Au-Cu-Sn-Bi compound AuCu3Sn2Bi2 (#156) by r²SCAN -> DOS near EF (about ±0.2 eV) 0.402 states/eV per atom
Mg-Y compound Mg5Y, (101)-oriented film, approximately 13 Å in thickness, {301}-oriented with respect to the parent tetragonal axes by r²SCAN -> DOS near EF (about ±0.2 eV) 0.688 states/eV per atom
Sc-Ru-Al compound Sc2Ru3Al (#65) by r2SCAN+SOC -> DOS near EF (about ±0.2 eV) 0.787 states/eV per atom
indium telluride (In3Te) (#166), (11-20) slab, 4.1-Å-thick slab by r²SCAN (remark: doubtful) -> DOS near EF (about ±0.2 eV) 0.261 states/eV per atom
WB, (100) film, about 10 Å thick, with Mo for the outermost W by GGA-PBEsol -> DOS near EF (about ±0.2 eV) 0.509 states/eV per atom
TiNi3Al4 (I4/mmm) by HSE -> DOS near EF (about ±0.2 eV) 0.312 states/eV per atom, spin polarisation in the vicinity of the Fermi level -27.31 %, maximum site-projected spin moment 1.027 Bohr magnetons
Hf3Pd2NiGaAl2 (#38) by HSE -> DOS near EF (about ±0.2 eV) 0.212 states/eV per atom
YRh2B2C (#139), (100) slab, 7.5-Å-thick slab by r²SCAN -> DOS near EF (about ±0.2 eV) 0.296 states/eV per atom